Calculated properties

r2SCAN+rVV10 run on isolated iridium adatom on the (110) surface of tantalum subjected to 1.5% tensile biaxial strain finished: shortest distance to an Ta atom at the transition state of the lowest-barrier hop = 2.40 Å, adatom z coordinate at the saddle point of the easiest hop, with the clean surface's topmost atom at z = 0 = 1.79 Å, Bader charge at the transition state for the most favourable hop = -1.16 e, size of the adatom's Hirshfeld spin moment at the activated state of the easiest hop = 0.00 μ_B